{"compound": "Cs3NbO4", "space_group": "I-42m", "system": "lattice fixed to that of Rb3NbO4", "method": "LDA", "computed smallest direct gap [eV]": 3.425}
{"compound": "AlB2-type chromium diboride", "system": "+1% (0001) biaxial strain", "method": "AM05", "net magnetization [Bohr magnetons per atom]": 0.08}